First-principles data

Within PBE, Ta2O5 (I4/mmm) (remark: doubtful: it includes the strain energy of another functional's geometry) is found to have a ΔE relative to Pbam of 52.09 meV per atom.